Calculated properties

formula  system  theory  total chromium spin population [electrons]  total silicon spin population [electrons]  total zinc spin population [electrons]
elemental silicon (Si)  substitutional zinc dopant adjacent to a chromium interstitial defect, 0 charge state, spin-2, near-Cs symmetry  PBEsol on HSE06 geometries  2.94  1.06  0.00